Computed values

Within LAK on r2SCAN geometries, a Ga atom (bonded to 4 O; 3.57 Å from the defect) at an O vacancy holding one H (charge +1; as H on metal; the missing O was bonded to 2 Ga and 1 Zn; nearest metals Ga at 1.7 Å, Ga at 1.9 Å, Zn at 2.3 Å, Ga at 3.6 Å and In at 3.8 Å) in amorphous InGaZnO4 with a low mass density of 4.75 g cm⁻³ (remark: such values missed their lab check; a learned potential made the glass; the sign means little, as η is near 1) is found to have a quadrupole coupling C_Q of ⁷¹Ga of 6.9 MHz.